{"formula": "Si7C3Ge4", "sg": "R3m", "case": "neutral Si vacancy (site 4 of 7), 42-atom cell, from the pure elements", "xc": "PET-OMat-S (machine-learned potential)", "ΔE_f [eV]": 1.09}
{"formula": "In2GaTe3", "sg": "P-3m1", "case": "neutral In vacancy, 24-atom cell, from the pure elements", "xc": "PET-MAD-S 1.6 (machine-learned potential)", "ΔE_f [eV]": 0.37}
{"formula": "monoclinic NbTaP4", "sg": "Cm, #8", "case": "neutral Nb monovacancy, 36-atom simulation cell, with respect to the elemental phases", "xc": "PET-OMAD-S (machine-learned potential)", "ΔE_f [eV]": 5.23}
{"formula": "trigonal ZnMgSSe", "sg": "P3m1, #156", "case": "neutral Se monovacancy (next to 1 Mg and 3 Zn), 48-atom simulation cell, with respect to the elemental phases", "xc": "GGA-PBE", "ΔE_f [eV]": 3.57}
{"formula": "rhombohedral AlBP2", "sg": "R3m, #160", "case": "neutral interstitial Li atom, 28-atom simulation cell, with respect to the elemental phases", "xc": "GGA-PBEsol", "ΔE_f [eV]": 0.46}
{"formula": "monoclinic SnAu2S3", "sg": "Cc, #9", "case": "neutral S monovacancy (site 1 of 3), 36-atom simulation cell, with respect to the elemental phases", "xc": "GGA-PBE", "ΔE_f [eV]": 1.02}
{"formula": "tetragonal Ti2Hf4SiGeO16", "sg": "P-4m2, #115", "case": "neutral Ti on the Hf site (site 1 of 3), 24-atom simulation cell, with respect to the elemental phases", "xc": "r²SCAN", "ΔE_f [eV]": 3.20}
{"formula": "NiSi2", "sg": "Fm-3m", "case": "neutral Ni vacancy, 24-atom cell, Ni-rich", "xc": "MACE-MPA-0 (machine-learned potential)", "ΔE_f [eV]": 2.36}
{"formula": "rutile zinc difluoride", "sg": "P42/mnm, #136", "case": "neutral F monovacancy, 24-atom simulation cell, F-rich chemical potentials", "xc": "SevenNet-l3i5 (machine-learned potential)", "ΔE_f [eV]": 4.62}
{"formula": "tetragonal AlCuTi2", "sg": "P4/mmm, #123", "case": "neutral Cu on the Al site, 32-atom simulation cell, with respect to the elemental phases", "xc": "PET-OMat-S (machine-learned potential)", "ΔE_f [eV]": 0.77}
{"formula": "trigonal Sr2BaO3", "sg": "P-3m1, #164", "case": "neutral O monovacancy (next to 6 Sr), 24-atom simulation cell, with respect to the elemental phases", "xc": "MACE-MPA-0 (machine-learned potential)", "ΔE_f [eV]": 5.96}
{"formula": "rhombohedral Cu3TeS3Cl", "sg": "R3m, #160", "case": "neutral Te monovacancy, 32-atom simulation cell, with respect to the elemental phases", "xc": "optB88-vdW", "remark": "doubtful: it includes the strain energy of another functional's geometry", "ΔE_f [eV]": 1.37}
{"formula": "β-silicon nitride", "case": "neutral native N interstitial, 28-atom simulation cell, N-rich chemical potentials", "xc": "GGA-PBEsol", "remark": "doubtful", "ΔE_f [eV]": 4.96}
{"formula": "rhombohedral GaInTe2", "sg": "R-3m, #166", "case": "neutral native Ga interstitial, 28-atom simulation cell, with respect to the elemental phases", "xc": "GGA-PBEsol", "ΔE_f [eV]": 1.19}
{"formula": "vanadium aluminum carbide MAX phase", "case": "neutral Al on the vanadium site, 32-atom simulation cell, with respect to the elemental phases", "xc": "LDA", "remark": "doubtful: it includes the strain energy of another functional's geometry", "ΔE_f [eV]": 1.45}
{"formula": "orthorhombic AlGa5Ru6", "sg": "Pmmm, #47", "case": "neutral Ga monovacancy (site 2 of 3), 24-atom simulation cell, with respect to the elemental phases", "xc": "PET-OMAD-S (machine-learned potential)", "ΔE_f [eV]": 3.43}
{"formula": "graphite (C)", "sg": "P63/mmc", "case": "neutral C vacancy (site 2 of 2), 36-atom cell, from the pure elements", "xc": "SCC-DFTB+LJ (tight binding)", "remark": "doubtful: it includes the strain energy of another functional's geometry", "ΔE_f [eV]": 8.12}
{"formula": "Ga2TeSe", "case": "neutral Ga monovacancy (next to 1 Ga and 3 Te) in a sheet, 36-atom simulation cell, with respect to the elemental phases", "xc": "PET-OMat-S (machine-learned potential)", "ΔE_f [eV]": 2.17}
{"formula": "trigonal TiHfSe2Te2", "sg": "P3m1, #156", "case": "neutral Te on the Se site (next to 3 Ti), 24-atom simulation cell, with respect to the elemental phases", "xc": "LDA", "remark": "doubtful: it includes the strain energy of another functional's geometry", "ΔE_f [eV]": 0.53}
{"formula": "orthorhombic W3NbS8", "sg": "Pmm2, #25", "case": "neutral interstitial Li atom, 24-atom simulation cell, with respect to the elemental phases", "xc": "rev-vdW-DF2", "remark": "doubtful: it includes the strain energy of another functional's geometry", "ΔE_f [eV]": -1.76}
{"formula": "L12 Cu3Ag", "sg": "Pm-3m", "case": "neutral Cu vacancy, 32-atom cell, Ag-rich", "xc": "PET-OMAD-S (machine-learned potential)", "ΔE_f [eV]": 1.04}
{"formula": "GeSi2", "sg": "P3m1", "case": "neutral Si vacancy (site 8 of 8), 48-atom cell, Ge-rich", "xc": "LAK", "remark": "doubtful: it includes the strain energy of another functional's geometry", "ΔE_f [eV]": 2.94}
{"formula": "triclinic InBi4SbTe9", "sg": "P1, #1", "case": "neutral Bi monovacancy (site 4 of 4), 30-atom simulation cell, with respect to the elemental phases", "xc": "MACE-MPA-0+D3(BJ) (machine-learned potential)", "ΔE_f [eV]": 1.78}
{"formula": "orthorhombic TaTiC", "sg": "Imma, #74", "case": "neutral Ta monovacancy, 24-atom simulation cell, with respect to the elemental phases", "xc": "r²SCAN", "ΔE_f [eV]": 4.29}
{"formula": "orthorhombic SnTiPb2O6", "sg": "Pmm2, #25", "case": "neutral O monovacancy (site 1 of 5), 30-atom simulation cell, with respect to the elemental phases", "xc": "GGA-PBE", "ΔE_f [eV]": 4.44}
{"formula": "trigonal SnSSe", "sg": "P3m1, #156", "case": "neutral Se on the Sn site (site 1 of 2), 24-atom simulation cell, with respect to the elemental phases", "xc": "optB88-vdW", "remark": "doubtful: it includes the strain energy of another functional's geometry", "ΔE_f [eV]": 1.75}
{"formula": "Ta2O5", "sg": "Cmmm", "case": "neutral Ta vacancy, 28-atom cell, Ta-rich", "xc": "GGA-PBEsol", "ΔE_f [eV]": 13.54}
{"formula": "Nb5Te4", "sg": "I4/m", "case": "neutral H interstitial, 27-atom cell, Nb-rich", "xc": "GGA-PBEsol", "ΔE_f [eV]": -0.18}
{"formula": "tetragonal Zn2Mg6BN", "sg": "P4/mmm, #123", "case": "neutral B monovacancy, 40-atom simulation cell, with respect to the elemental phases", "xc": "PET-OMat-S (machine-learned potential)", "ΔE_f [eV]": -1.54}
{"formula": "TiSi5C6", "sg": "P3m1", "case": "neutral Si-on-C antisite (site 3 of 6), 48-atom cell, from the pure elements", "xc": "LDA", "remark": "doubtful: it includes the strain energy of another functional's geometry", "ΔE_f [eV]": 1.04}
{"formula": "hexagonal AlMg2B6", "sg": "P6/mmm, #191", "case": "neutral interstitial N atom, 36-atom simulation cell, with respect to the elemental phases", "xc": "RPBE", "remark": "doubtful: it includes the strain energy of another functional's geometry", "ΔE_f [eV]": 2.17}
{"formula": "rhombohedral Al2B3N5", "sg": "R3m, #160", "case": "neutral B monovacancy (site 3 of 3), 40-atom simulation cell, with respect to the elemental phases", "xc": "MACE-MPA-0 (machine-learned potential)", "ΔE_f [eV]": 5.11}